{"formula": "ligand redistribution TiF4(g) + SiH(CH3)3(g) → TiHF3(g) + SiF(CH3)3(g)", "xc": "CCSD(T)//ωB97X-D3(BJ)", "remark": "not checked against measurements", "ΔHr(T = 298 K) [kJ mol⁻¹]": 39.6}
{"formula": "diamond cubic elemental silicon", "case": "nearest-neighbor N_Si–N_Si pair, charge 0, D3d symmetry, local vibrational mode: the 2nd highest of 2, shared by the defect's N and N, 2-fold degenerate", "xc": "DFT-r2SCAN", "harmonic wavenumber shift Δν for double ¹⁵N-for-¹⁴N substitution of the defect's two nitrogen atoms [cm⁻¹]": -17.8}
{"formula": "gas-phase formation of W(CH3O)Cl5 and HCl from WCl6 and CH3OH by protonolysis", "xc": "transition-state theory with Eckart tunneling on r2SCAN-D4//ωB97X-D3(BJ) (ωB97X-V for some structures)", "remark": "the same calculation in ωB97M-V missed its lab check on rates; part of the path wasn't followed, so the barrier may be higher", "log10 k at 100 °C (high-pressure limit, k in cm³ molecule⁻¹ s⁻¹)": -22.2, "log10 k at 200 °C (high-pressure limit, k in cm³ molecule⁻¹ s⁻¹)": -20.3, "log10 k at 300 °C (high-pressure limit, k in cm³ molecule⁻¹ s⁻¹)": -19.1, "log10 k at 400 °C (high-pressure limit, k in cm³ molecule⁻¹ s⁻¹)": -18.2}
{"formula": "atomic H adsorbed on Si0.5Ge0.5(100), with OH on each dimer's Si and H on its Ge, on alternate sides of the row", "case": "adsorbate density 0.82 nm^-2", "xc": "r2SCAN+rVV10", "remark": "not checked against measurements; one random arrangement of the alloy; a bond of the surface opens", "ΔE_ads (negative means binding) [eV]": -1.53, "adsorption energy relative to ½ H2 [eV]": 0.81}
{"formula": "BN", "sg": "F-43m", "case": "O on N's site, charge -1", "xc": "DFT-r2SCAN", "remark": "such values missed their lab check", "initial-state N 1s core-level binding-energy shift relative to the perfect crystal, averaged over 3 atoms 2.4 Å from the defect center [eV]": -0.26, "initial-state N 1s core-level binding energy shift relative to the pristine crystal, averaged over 2 atoms at 2.5 Å from the defect center (lower value of 2 inequivalent site types at that distance) [eV]": -0.32, "mean N 1s BE shift vs. defect-free bulk in the initial-state approximation (4 atoms 2.5 Å from the defect centre, higher-valued of 2 groups at this distance) [eV]": -0.22, "initial-state ΔBE(N 1s) vs. defect-free crystal (single atom at r = 2.7 Å from defect center) [eV]": -1.02, "initial-state ΔBE(N 1s) vs. defect-free crystal (single atom at r = 2.8 Å from defect center) [eV]": -0.66, "initial-state N 1s core-level binding-energy shift relative to the perfect crystal, averaged over 2 atoms 4.6 Å from the defect center [eV]": -0.82}
{"formula": "the gas-phase reaction Co(acac)3 + H2 → CoH(acac)2 + Hacac", "case": "acac: acetylacetonato", "xc": "ωB97M-V//PBE0-D3(BJ)", "remark": "not checked against measurements", "298 K reaction enthalpy [kJ mol⁻¹]": 97.2, "free energy change ΔG for the reaction at 298 K, 1 bar [kJ mol⁻¹]": 68, "free energy change ΔG for the reaction at 500 K, 1 bar [kJ mol⁻¹]": 46, "free energy change ΔG for the reaction at 700 K, 1 bar [kJ mol⁻¹]": 25}
{"formula": "indium monoarsenide (InAs)", "sg": "F-43m", "case": "slip by 1/2[1-10] on the (111) plane, shuffle set, free-electron concentration of 2×10²⁰ cm⁻³", "xc": "PBEsol on r2SCAN geometries", "remark": "not checked against measurements", "unstable SFE with both in-plane and out-of-plane relaxation [mJ/m²]": 629}
{"formula": "gaseous Se(OH)(OiPr)", "case": "name: hydroxo(isopropoxo)selenium", "xc": "ωB97M-V//ωB97X-D3(BJ)", "remark": "not checked against measurements; the ion is at best metastable", "adiabatic IE [eV]": 8.20}
{"formula": "amorphous SiO2 network", "case": "reaction Si-O + HF → Si-F + H-O of one molecule with one Si-O bond, one bond selected for low ETS, r = 1.62 Å, CN(attacked Si) = 4 O, CN(leaving O) = 2 Si, θ(Si–O–Si) = 128°", "xc": "PBE0-D3(BJ) on r2SCAN+rVV10 geometries", "remark": "a learned potential made the glass; the highest of 2 saddles", "calculated Eg (Γ point, TS) [eV]": 8.21}
{"formula": "the aqueous cleavage of the Ge-Ge bond of GeH2(GeH3)-GeH3 (a cluster model of germanium) by OH⁻", "case": "3 further explicit waters, etchant at 1 mol/L, direct path with no adduct", "xc": "DLPNO-CCSD(T)/CBS//B3LYP-D4 plus ωB97M-V/SMD solvation", "remark": "this method missed its lab check", "ΔG of the reactant complex vs. separated reactants (25 °C) [kJ mol⁻¹]": 35.0, "ΔG(separated reactants → intermediate) at 25 °C, with the bond cleaved and a new substituent on the central atom [kJ mol⁻¹]": 88.3, "relative free energy of the second transition structure (H transfer) at 25 °C, with the sum of the isolated reactants set to zero [kJ mol⁻¹]": 112.3, "Gibbs free energy change from the separated reactants to the product complex at 25 °C [kJ mol⁻¹]": 39.1}
{"formula": "vacuum-separated Hf0.5Zr0.5O2 (100) slab containing 6 cation planes and constructed from the non-centrosymmetric orthorhombic structure (space group Pca2_1)", "case": "in-plane cell relaxed, areas from the as-cut cell, no adsorbates, polar axis along [001], Hf and Zr on alternating planes, faces identified by the as-cut polarization", "xc": "r2SCAN+rVV10", "remark": "not checked against measurements; the film left that phase as it relaxed, and what it became depends on the search", "average bond length in cation layer 1 from the positive polar surface [angstrom]": 2.068, "average bond length in cation layer 2 from the positive polar surface [angstrom]": 2.119, "average bond length in cation layer 3 from the positive polar surface [angstrom]": 2.132, "average bond length in cation layer 4 from the positive polar surface [angstrom]": 2.132, "average bond length in cation layer 5 from the positive polar surface [angstrom]": 2.119, "average bond length in cation layer 6 from the positive polar surface [angstrom]": 2.068}
{"formula": "Ga–N bond rupture by aqueous HF attack on the [Ga(OH)3–NH2]⁻ cluster used to model GaN in alkali", "case": "microsolvated by 3 extra waters, 1 mol/L etchant, metal binds the entering ligand first", "xc": "ωB97M-V/C-PCM//B3LYP-D4", "remark": "this method missed its lab check; the change with temperature is unreliable; the metal has fewer neighbors than in many solids, so may react far more easily than its film; the metal may hold too few waters; ωB97M-V's barriers on metals are below measured ones", "decadic logarithm of the Eyring–Polanyi rate per bond in s⁻¹ at 80 °C with etchant at 1 mol dm⁻³": 11.4}